Computed values

Compound	Symmetry	System	Functional	Remark	Conduction band minimum below the vacuum level [eV]	lab value
Rb2CdF2Cl2	I4/mmm	(100) surface, 6.9 Å film	r²SCAN+D3(BJ)-ATM	-	1.9	-
Ge₂I₆Mg	No. 12	two-dimensional crystal, 2 ML	rSCAN	-	3.4	-
(112̄0)-oriented ordered In₀.₅Ga₀.₅P surface	No. 166	thickness t = 6.0 Å	DFT (r2SCAN)	-	4.7	-
ordered Hf₀.₇₅Zr₀.₂₅S₂	No. 166	two-dimensional crystal, 2 ML	DFT (LDA)	-	5.5	-
(110)-oriented BeS₂Zn surface	No. 122	thickness t = 7.2 Å	MS0	-	2.7	-
(100)-oriented AlAsIn₂N₂ surface	No. 44	thickness t = 5.5 Å	r²SCAN+SOC	-	4.5	-
(112̄0)-oriented PbSe₂Sn surface	No. 166	thickness t = 4.3 Å	DFT (LDA)	-	3.7	-
KAuI4	P21/c	(001) surface, 13.5 Å film	HISS	-	4.9	-
MoTe₂ (molybdenum(IV) telluride)	-	two-dimensional crystal	HSE06+SOC	-	3.8	-
HfO₂ (hafnium(IV) oxide)	No. 12	(010) facet, thickness t = 11.8 Å	DFT-PBEsol	-	2.6	HfO2 (phase not stated): electron affinity = 2.7 eV
(110)-oriented BiLaO₂Se surface	No. 11	thickness t = 10.3 Å	DFT (LDA)	-	3.4	-
(001)-oriented rutile-type palladium difluoride surface	-	thickness t = 3.5 Å	DFT (r2SCAN)	-	5.5	-
PbSO₃ (lead sulphite)	No. 11	(010) facet, thickness t = 5.3 Å	DFT-PBEsol	-	2.9	-
(001)-oriented K₂Na₂O₄Th surface	No. 12	thickness t = 7.1 Å	DFT (r2SCAN)	-	0.8	-
ZnAl₂Se₄ (zinc aluminum selenide)	No. 121	(101) facet, thickness t = 4.9 Å	BLYP	-	4.5	-
Al5PAsSb3	Imm2	(010) surface, 4.2 Å film	hybrid DFT (HSE06)	-	3.6	-
CaTiF6	C2/m	(100) surface, 12.3 Å film	hybrid DFT (HSE06)	-	4.0	-
AlNbO₄ (aluminum orthoniobate)	No. 18	(010) facet, thickness t = 9.9 Å	DFT-PBEsol	-	4.2	-
ordered W₀.₅Mo₀.₅S₀.₅Se₁.₅	-	two-dimensional crystal	hybrid DFT (HSE06)	doubtful	3.8	-
F₈Ni₂Pt	-	(001)-oriented film, ~8 Å thick, indexed on the ordered crystal's axes, outermost F replaced by Br	DFT (r2SCAN)	-	4.9	-
(100)-oriented CrF₈Mn₂Sr surface	No. 65	thickness t = 10.5 Å	DFT-PBEsol	not the ground state	3.5	-
(110)-oriented xenotime-type holmium(III) arsenate surface	-	thickness t = 7.5 Å	DFT-PBEsol	-	6.0	-
(100)-oriented Ag₂BaSe₂SiTe₂ surface	No. 5	thickness t = 3.7 Å	TASK	-	2.4	-
(112̄0)-oriented α-gallium sesquioxide surface	-	thickness t = 10.0 Å	DFT (r2SCAN)	-	5.2	Ga2O3 (β): electron affinity = 4 eV (bulk)